DFT results

When an Al-on-N antisite in w-AlN (charge +1, spin 3/2, about C3v symmetry, nucleus: Al with 4 N at 1.85 to 1.95 Å and 1 Al at 2.61 Å, 4.58 Å from the atom with the most spin, mean of 3 alike) is calculated with r2SCAN on HSE06 geometries (remark: the sign means little, as η is near 1), the ²⁷Al C$_Q$ is -6.98 MHz.